crystal & space group & method & result \\
\hline
HgIn2Te2 & R-3m & HSE06 & N$_{v}$*K* (electrons, HSE06) 5; smallest principal electron effective mass (HSE06) 0.46 m_0; HSE06 electron effective mass along the heaviest direction 0.55 m_0; min[E$_{CB2}$(k) − E$_{CB1}$(k)] for k near the CBM (HSE06) 0.67 eV; assured Fermi surface complexity factor for electrons from HSE06 5 \\
ReAlGe & I4mm & HSE06 & N$_{v}$*K* (electrons, HSE06) 2.1; smallest principal electron effective mass (HSE06) 0.26 m_0; HSE06 electron effective mass along the heaviest direction 0.48 m_0; min[E$_{CB2}$(k) − E$_{CB1}$(k)] for k near the CBM (HSE06) 1.23 eV; assured Fermi surface complexity factor for electrons from HSE06 2.1; assured electron density-of-states effective mass (HSE06) 0.61 m_0 \\
CuZnGaSe$_{3}$ & Cm & HSE06 & N$_{v}$*K* (electrons, HSE06) 0.9; smallest principal electron effective mass (HSE06) 0.12 m_0; HSE06 electron effective mass along the heaviest direction 0.15 m_0; min[E$_{CB2}$(k) − E$_{CB1}$(k)] for k near the CBM (HSE06) 1.86 eV; assured Fermi surface complexity factor for electrons from HSE06 0.9; assured electron density-of-states effective mass (HSE06) 0.12 m_0 \\
La$_{3}$AgGeS$_{7}$ & P6$_{3}$ & HSE06 & N$_{v}$*K* (electrons, HSE06) 2; smallest principal electron effective mass (HSE06) 0.60 m_0; HSE06 electron effective mass along the heaviest direction 1.43 m_0; min[E$_{CB2}$(k) − E$_{CB1}$(k)] for k near the CBM (HSE06) 0.37 eV; assured Fermi surface complexity factor for electrons from HSE06 2; assured electron density-of-states effective mass (HSE06) 1.57 m_0 \\
Cd2ZnO3 & Imm2 & HSE06 & N$_{v}$*K* (electrons, HSE06) 0.9; smallest principal electron effective mass (HSE06) 0.18 m_0; HSE06 electron effective mass along the heaviest direction 0.19 m_0; assured Fermi surface complexity factor for electrons from HSE06 0.9; assured electron density-of-states effective mass (HSE06) 0.18 m_0; averaged effective mass of the heavier carrier type with the HSE06 hybrid functional 1.682 m_0 \\
PbGa$_{2}$O$_{4}$ & Ama2 & HSE06 & N$_{v}$*K* (electrons, HSE06) 2.3; smallest principal electron effective mass (HSE06) 0.78 m_0; HSE06 electron effective mass along the heaviest direction 2.40 m_0; min[E$_{CB2}$(k) − E$_{CB1}$(k)] for k near the CBM (HSE06) 0.58 eV; assured Fermi surface complexity factor for electrons from HSE06 1; assured electron density-of-states effective mass (HSE06) 0.85 m_0 \\
Ga$_{4}$GeSb$_{2}$Te & I$\bar{4}$2m & HSE06 & N$_{v}$*K* (electrons, HSE06) 1.1; smallest principal electron effective mass (HSE06) 0.08 m_0; HSE06 electron effective mass along the heaviest direction 0.09 m_0; min[E$_{CB2}$(k) − E$_{CB1}$(k)] for k near the CBM (HSE06) 0.44 eV; assured Fermi surface complexity factor for electrons from HSE06 0.9; assured electron density-of-states effective mass (HSE06) 0.05 m_0 \\
RhSbSe & P213 & HSE06 & N$_{v}$*K* (electrons, HSE06) 2.3; smallest principal electron effective mass (HSE06) 1.81 m_0; HSE06 electron effective mass along the heaviest direction 1.81 m_0; min[E$_{CB2}$(k) − E$_{CB1}$(k)] for k near the CBM (HSE06) 0.00 eV; assured Fermi surface complexity factor for electrons from HSE06 2.2; assured electron density-of-states effective mass (HSE06) 3.12 m_0 \\